First-principles data

## Ca-Ni-Ag compound Ca3NiAg (No. 11)
r2SCAN results
elastic constant (C44): 21.8 GPa
elastic constant (C55): 14.6 GPa
elastic constant (C66): 21.1 GPa
elastic constant (C15): -1.7 GPa
elastic constant (C25): 5.9 GPa
elastic constant (C35): -7.4 GPa

## Cd3(SeO3)2(SeO4) (P21)
r2SCAN results
energy above hull: 0.0 meV/atom
cohesive energy: 3.53 eV/atom
density: 5.30 g/cm³

## LiMnH4P4O14 (No. 2)
r2SCAN+U+rVV10 results
electron mass (at 3° from c): 23 m_e

## BaAgSnTe3 (barium silver tin telluride) (No. 11)
r2SCAN+rVV10 results
states at the Fermi level: 0.41 per eV per atom

## NH4NiPO4·H2O (No. 31)
r2SCAN+U+rVV10 shifted to the HSE06 gap results
refractive index at long wavelengths: 1.63
electronic permittivity: 2.65
refractive index at 589 nm: 1.64
birefringence at long wavelengths: 0.030
birefringence at 589 nm: 0.031
Abbe number: 66

## Ca3N (P63/mcm)
r2SCAN+rVV10 results
interband ε2 (0.5 eV): 11
interband ε2 (0.75 eV): 15
interband ε2 (1 eV): 22
interband ε2 (1.25 eV): 6.6
interband ε2 (1.5 eV): 3.0
interband ε2 (2 eV): 1.3

## C12H16N6O2 (No. 15)
r2SCAN+rVV10 shifted to the HSE06 gap results
refractive index at 589 nm (along b): 1.53
refractive index at 589 nm (at 30° from c): 1.79
refractive index at 589 nm (at 11° from a): 2.05

## LiMn3Br8 (R-3m)
HSE06 results
sizes of the largest moments within atomic spheres (Mn): 4.43 μB

## Sc6GeC2S3 (C2/m)
r2SCAN results
plasma frequency: 2.12 eV
rms Fermi velocity: 4.95 ×10⁵ m/s
resistivity times mean free path: 55.9 ×10⁻¹⁶ Ω m²
lowest plasma frequency: 1.87 eV
highest plasma frequency: 2.47 eV
resistivity times mean free path along best axis: 38.3 ×10⁻¹⁶ Ω m²

## La-Ru-Ag compound La2RuAg (No. 10)
r2SCAN results
elastic constant (C11): 82.7 GPa
elastic constant (C12): 36.6 GPa
elastic constant (C13): 42.1 GPa
elastic constant (C22): 102 GPa
elastic constant (C23): 60.8 GPa
elastic constant (C33): 86.9 GPa

## HfB (hafnium boride) (No. 63)
r2SCAN results
field gradient Vzz (Hf): -11.6 ×10²¹ V/m²
field gradient's asymmetry (Hf): 0.07
quadrupole coupling size (Hf): 945 MHz
highest NQR line (Hf): 202 MHz
field gradient Vzz (B): -0.35 ×10²¹ V/m²
field gradient's asymmetry (B): 0.40

## K2TcI6 (potassium technetium iodide) (No. 14)
r2SCAN+rVV10 results
distance to the next valence band of its spin: 0.00 eV

## Ti-Ta-Zn compound Ti2TaZn2 (No. 139)
r2SCAN results
field gradient Vzz (Ti): -0.04 ×10²¹ V/m²
field gradient Vzz (Ta): -12.8 ×10²¹ V/m²
field gradient's asymmetry (Ta): 0.04
quadrupole coupling size (Ta): 983 MHz
highest NQR line (Ta): 211 MHz
field gradient Vzz (Zn): -1.41 ×10²¹ V/m²

## K3MnPu2Se6 (C2/m)
r2SCAN+rVV10 results
computed band gap with spin-orbit coupling: 0.00 eV

## Ca-Pd-Cu compound Ca2Pd2Cu (No. 71)
r2SCAN results
plasma frequency: 4.77 eV
rms Fermi velocity: 7.60 ×10⁵ m/s
resistivity times mean free path: 16.7 ×10⁻¹⁶ Ω m²
lowest plasma frequency: 4.17 eV
highest plasma frequency: 5.10 eV
resistivity times mean free path along best axis: 14.5 ×10⁻¹⁶ Ω m²

## CrPSeS3 (No. 12)
r2SCAN+rVV10 results
nearest neighbours (P–S): 2.03 Å
nearest neighbours (P–Se): 2.24 Å
nearest neighbours (Cr–S): 2.40 Å

## NbOCl3 (No. 113)
r2SCAN+rVV10 results
electron effective mass: 14.00 m_e

## CsAmTe2 (cesium americium telluride) (No. 166)
r2SCAN+rVV10 results
plasma frequency: 1.61 eV
rms Fermi velocity: 2.28 ×10⁵ m/s
resistivity times mean free path: 48.5 ×10⁻¹⁶ Ω m²
lowest plasma frequency: 0.54 eV
highest plasma frequency: 1.93 eV
resistivity times mean free path along best axis: 34.9 ×10⁻¹⁶ Ω m²

## La-Co-Ga compound LaCoGa (No. 14)
r2SCAN results
volume: 20.7 Å³/atom

## Na2ZrSb2Se6 (No. 12)
r2SCAN+rVV10 shifted to the HSE06 gap results
refractive index at long wavelengths: 3.33
electronic permittivity: 11.1
refractive index at 589 nm: 4.35
birefringence at long wavelengths: 0.856
birefringence at 589 nm: 2.021
onset of direct absorption at 1 per μm: 1.72 eV

## Hf-Au-Al compound Hf2AuAl2 (No. 127)
r2SCAN results
reflectance (450 nm): 49 %
reflectance (550 nm): 49 %
reflectance (633 nm): 50 %
reflectance (650 nm): 50 %

## C12H12CdO6 (No. 15)
r2SCAN+rVV10 results
field gradient Vzz (Cd): 7.81 ×10²¹ V/m²
field gradient's asymmetry (Cd): 0.04

## ZrAsO4 (Cm)
r2SCAN results
shear modulus: 41.3 GPa
Young's modulus: 104 GPa
Poisson ratio: 0.26
density: 4.28 g/cm³
hydrostatic bulk modulus: 63.7 GPa
universal anisotropy index: 1.5

## Sc-Mg-Hf compound Sc9MgHf2 (No. 123)
r2SCAN results
volume: 24.1 Å³/atom

## NiPdSe3 (nickel palladium selenide) (No. 11)
r2SCAN results
volume: 20.6 Å³/atom

## Ti2MoMn (P4/mmm)
r2SCAN results
colour CIELAB (L*): 80
colour CIELAB (a*): 1
colour CIELAB (b*): 6
colour CIELAB (C*): 6

## CuPuGeTe3 (No. 11)
r2SCAN+rVV10 results
band centre from the valence band top (filled shells, Ge 4s): -7.19 eV
electrons per atom (filled shells, Ge 4p): 2.1
electrons per atom (filled shells, Te 5s): 1.7
band centre from the valence band top (filled shells, Te 5s): -11.32 eV
electrons per atom (filled shells, Te 5p): 4.3
band centre from the valence band top (filled shells, Te 5p): -2.83 eV

## La-Ni-Zn compound LaNi4Zn (No. 65)
r2SCAN results
formation energy: -0.30 eV/atom

## Mg-Pd-Al compound Mg3Pd2Al (No. 227)
r2SCAN results
colour CIELAB (L*): 85
colour CIELAB (a*): 0.00
colour CIELAB (b*): 2
colour CIELAB (C*): 2

## AgPd4O8 (silver palladium oxide) (No. 166)
r2SCAN results
formation energy: -0.39 eV/atom

## La3Au4In7 (C2/m)
r2SCAN results
remark: metallic, and in good metals electrons carry most of the heat
bulk over shear modulus: 2.21
longitudinal sound speed: 3.57 km/s
transverse sound speed: 1.90 km/s
mean sound speed: 2.12 km/s
Debye temperature: 218 K
minimum lattice thermal conductivity: 0.49 W/(m K)

## Nb-Pd-Ga compound NbPd9Ga2 (No. 123)
r2SCAN results
nearest neighbours (Pd–Ga): 2.69 Å
nearest neighbours (Nb–Pd): 2.75 Å
nearest neighbours (Pd–Pd): 2.75 Å